Q: What does r2SCAN+U give for a (010)-oriented monoclinic Ba₂CrO₄ surface (No. 14) (top layer a half-occupied layer of Ba₂O₂, then Ba, pattern: 2 of 2 that end so)?
A: The local moment on the chromium atoms nearest the surface is 1.46 Bohr magnetons.